Formula  Space group  Functional  Largest screened d-shell local moment in the paramagnetic phase [μB]  Highest instantaneous on-site magnetic moment of the d electrons [μB]  Quasiparticle mass enhancement
ordered WVS₀.₅Te₃.₅  P3m1  PBEsol+DMFT  0.746  1.997  1.630